Computed values

- cadmium(II) telluride, Sn on the Cd site, charge 0, atom: Te with 3 Cd at 2.83 Å and 1 Sn at 3.06 Å, 3.1 Å from the defect: PBEsol ΔSCF on r²SCAN geometries (remark: such values missed their lab check, which had only other elements) Te 3d core-level shift (CLS) referenced to the ideal bulk crystal -0.22 eV